r2SCAN on r2SCAN+rVV10 geometries run on pristine Cu(111), surface Cu atom (bonded to 9 Cu, and to Ru of the adsorbate; level with the adsorbate-free surface's top heavy atom; one of 2 alike) beside intact adsorbed tricarbonyl(1,3-cyclohexadiene)ruthenium, surface coverage 1.14 nm⁻² (remark: partly dissociated, with a bond stretched by over 18%; at best metastable, as a reacted form is lower) finished: ground-state Bader charge of Cu = -0.01 e, net Bader charge of the core-ionized copper atom, core-hole charge included = 0.50 e